{"compound": "an O vacancy with added H near the interface of amorphous SiO2 on amorphous InGaZnO4 (model 2)", "system": "0.5 Å into the amorphous SiO2 from interface 2", "method": "r2SCAN", "remark": "one site in one model; the passivant doesn't stay bonded at the defect; its depth differs with its charge; the same calculation in HSE06 missed its lab check", "Et − Ev (+3/+1), a-InGaZnO4 [eV]": 1.30}
{"compound": "interstitial oxygen near the interface between amorphous Al2O3 and the underlying amorphous InGaZnO4", "system": "2.3 Å into the amorphous Al2O3 from interface 1, bonded to 1 Al + 1 In + 1 O at charge +1, bonded to 2 Al + 1 In at charge -2", "method": "TASK", "remark": "one site in one model; one charge is only metastable; the glass itself may hold the carrier; includes a wider rearrangement of the stack; not converged with the cell's size; the same calculation in HSE06 missed its lab check", "Et − Ev (+1/0), a-InGaZnO4 [eV]": 0.06}